Simulation summary

At the DFT (PBEsol) level, Ba2CaSnSeS3 (#6) (remark: doubtful: the cell and its end members may not have kept one structure) shows a mixing enthalpy with respect to P2/m Ba2CaSnSe4 and P2/m Ba2CaSnS4 of 6.217 meV atom⁻¹.